Computed values

## Na4SnS4 (P-421c)
HSE06 results
calculated band gap: 3.2 eV
measured: Na4SnS4 (tetragonal, second modification): band gap = 3.25 eV